At the r2SCAN ΔSCF level, the O atom (of those within 4 Å) whose 1s level changes most at an O vacancy (charge +2) in amorphous mixed oxide of indium, gallium and zinc in the atomic proportions 4:2:3 (remark: not checked against measurements; a learned potential made the glass; some sites aren't minima in HSE06; some sites include a lasting rearrangement of the glass) shows a scatter (1σ) of the core-level O 1s binding-energy shift (over 24 sites) of 0.56 eV.

At the LAK ΔSCF on r2SCAN geometries level, the O atom (of those within 4 Å) whose 1s level changes most at an O vacancy holding one H (charge +1) in amorphous In-Ga-Zn oxide (In:Ga:Zn = 1:1:4) (remark: not checked against measurements; a learned potential made the glass; some sites include a lasting rearrangement of the glass) shows a scatter (1σ) of the core-level O 1s binding-energy shift (over 18 sites) of 0.43 eV.

According to LAK ΔSCF on r2SCAN geometries, the O atom (of those within 4 Å) whose 1s level changes most at interstitial H (charge -1) in amorphous mixed oxide of indium, gallium and zinc in the atomic proportions 2:3:1 (remark: not checked against measurements; a learned potential made the glass; some sites aren't minima in HSE06; some sites include a lasting rearrangement of the glass; most sites probably have a lower form) has a scatter (1σ) of the core-level O 1s binding-energy shift (over 32 sites) of 0.42 eV.

At the HSE06 ΔSCF on r2SCAN geometries level, a hydroxyl's O at interstitial H (charge +1) in low-density amorphous structure of InGaZnO₄ at 5.24 grams per cubic centimetre (remark: a learned potential made the glass; some sites aren't minima in HSE06; some sites include a lasting rearrangement of the glass) shows a scatter (1σ) of the core-level O 1s binding-energy shift (over 36 sites) of 0.49 eV.

At the LAK ΔSCF on r2SCAN geometries level, the O atom (of those within 4 Å) whose 1s level changes most at interstitial H (charge -1) in amorphous mixed oxide of indium, gallium and zinc in the atomic proportions 1:3:2 (remark: not checked against measurements; a learned potential made the glass; some sites aren't minima in HSE06; some sites include a lasting rearrangement of the glass; most sites probably have a lower form) shows a scatter (1σ) of the core-level O 1s binding-energy shift (over 31 sites) of 0.44 eV.

At the LAK ΔSCF on r2SCAN geometries level, the O atom (of those within 4 Å) whose 1s level changes most at an O vacancy (charge +2) in amorphous mixed oxide of indium, gallium and zinc in the atomic proportions 3:1:1 (remark: not checked against measurements; a learned potential made the glass; some sites aren't minima in HSE06; some sites include a lasting rearrangement of the glass) shows a scatter (1σ) of the core-level O 1s binding-energy shift (over 34 sites) of 0.36 eV.